Q: What does PBEsol give for the band of the O-H stretch of hydrogen-bonded OH bonded to Si (the lower in wavenumber of 2 such; one mode per cell) at the reacting site after the step Hf-O-H* + GaMe3 → Hf-O-GaMe2* + CH4 (earlier: HfCl4 binds at O-H and loses Cl as HCl, then H2O replaces the grafted group's Cl with OH, releasing HCl (three times)) on low-cristobalite SiO2(101) (single-silanol coverage: 4.9 nm⁻²) (computational cell 1.6 nm² in area) (remark: not checked against measurements; the product may have lower forms)?
A: The IR intensity per cell with the field normal to the surface is 460 km/mol.